DFT results

According to HSE06, Np4S3O (space group Pm-3m) (remark: doubtful: it includes the strain energy of another functional's geometry) has an energy of mixing from NpS and NpO in the Fm-3m structure of 147.2 meV/atom.